DFT results

When CuNb in P4/mmm (lattice fixed to that of NbPt) is calculated with DFT-r2SCAN, the ρ(300 K) is 21 μΩ cm. We ran PET-MAD-S 1.6 (machine-learned potential) on SnSrCs2Te4 in I-42m and found that its formation energy from the elements is -1.1 eV/atom.